Simulation summary

1. amorphous form of InGaZnO₄, O atom (bonded to 3 In and 1 Ga; to 2 In and 1 Ga without the defect; 3.71 Å from the defect) at an O vacancy holding two H (charge 0; as one H on metal and a hydroxyl; the missing O was bonded to 3 In; nearest metals In at 2.0 Å, In at 2.1 Å, In at 2.3 Å, Zn at 3.0 Å and Zn at 3.2 Å): r2SCAN (remark: not checked against measurements; a learned potential made the glass; it may ionize in a larger cell; includes a lasting rearrangement of the glass; with the core hole its sign may differ) initial-state O 1s core-level shift (CLS) from the mean O binding energy in the defect-free film 0.35 eV, initial-state contribution to the O 1s binding energy shift, referenced to the same atom with no defect present 0.34 eV